Simulation summary

Formula & Symmetry & System & Method & Remark & Result \\
\hline
Hf$_4$ZrN$_5$ & I4/m & (310) facet, terminated by Hf$_4$ZrN$_5$ over Hf$_4$ZrN$_5$ & r2SCAN & - & outer atoms move out from slab middle (N) 0.08 Å; outer atoms move out from slab middle (Hf) -0.13 Å; outer atoms move out from slab middle (Zr) -0.11 Å \\
monoclinic zirconia & - & pair made of a germanium dopant on a zirconium site and a chlorine dopant on an oxygen site & PBE0 & Cl_O–Ge_Zr(+5) may not be converged; the host may rearrange around Cl_O–Ge_Zr(+5) & transition level above valence band (+5/+1) 0.78 eV \\
hexagonal lanthanum oxide & P$\bar{3}$m1 & pair made of a germanium dopant on a lanthanum site and a germanium dopant on a lanthanum site & HSE06 & some electrons of Ge_La–Ge_La(-4) may be the host's own; Ge_La–Ge_La(-4) may not be converged; the host may rearrange around Ge_La–Ge_La(-4) & transition level above valence band (-2/-4) 4.70 eV; transition level below conduction band (-2/-4) 0.61 eV \\
4H-silicon carbide & - & pair made of a carbon-on-silicon antisite and an arsenic dopant on a silicon site & HSE06 & - & binding energy (positive if they attract) (As_Si(+1) + C_Si(0) → As_Si–C_Si(+1)) 0.11 eV \\
Li$_2$Nd$_2$Ge$_3$ & Cmcm & (001) facet, terminated by LiGe over Nd$_2$Ge & r2SCAN & - & work function 3.6 eV \\
Ca$_2$Bi$_2$Se$_5$ & P$\bar{3}$m1 & tin dopant on a bismuth site & DD-RSH-CAM & - & transition level above valence band (+1/0) 0.69 eV; transition level below conduction band (+1/0) 0.84 eV; transition level above valence band (0/-1) 0.75 eV; transition level below conduction band (0/-1) 0.78 eV \\
γ-Sr$_2$GeSe$_4$ & - & germanium vacancy & r2SCAN+rVV10 with HSE06 band edges & - & transition level above valence band (+2/+1) 1.02 eV; transition level below conduction band (+2/+1) 1.68 eV; transition level above valence band (+1/0) 1.23 eV; transition level below conduction band (+1/0) 1.47 eV; transition level above valence band (-3/-4) 2.41 eV; transition level below conduction band (-3/-4) 0.29 eV \\
AgScP$_2$Se$_6$ & P$\bar{3}$1c & phosphorus vacancy & r2SCAN+rVV10 with HSE06 band edges & - & unpaired electrons (charge +1) 0.00; unpaired electrons (charge 0) 1; unpaired electrons (charge -1) 0.00 \\